First-principles data

crystal, space group, system, method, total energy with respect to the P63mc-ordered phase [meV/atom]
ZrSiC2, "P3m1, trigonal", P3m1 order with 25% unlike pairs, DFT-PBE, -38.83